Simulation summary

We ran r2SCAN+rVV10 on a surface N atom (bonded to 3 H and Si; donating an H bond to N, donating an H bond to O; level with the adsorbate-free surface's top heavy atom) beside reacted CF3COOH (split into C2F3O2 (with no bond to the surface) and H (on N)) on β-Si3N4(0001) with 6.0 NH2 and 6.0 NH per nm² (coverage 0.67 per nm²) (remark: other products may be lower) and found that its shortest N–H bond length is 1.02 Å, its N-H bond length (max) is 1.06 Å, its bonded N–Si distance is 1.83 Å, its H···N hydrogen-bond length (as donor) is 1.82 Å and its H···O hydrogen-bond length (as donor) is 1.60 Å. We ran r2SCAN+rVV10 on a surface N atom (bonded to 3 H; 2.8 Å above the adsorbate-free surface's top heavy atom) beside reacted HF (split into F (on Al) and H (on N)) on AlN(0001) with NH3 adsorbed on a quarter of the first-layer Al atoms and NH2 on all the others (areal coverage of 1.00 per square nanometer) (remark: the slab has an unscreened polarization field; other products may be lower) and found that its shortest N–H bond length is 1.01 Å and its N-H bond length (max) is 1.02 Å.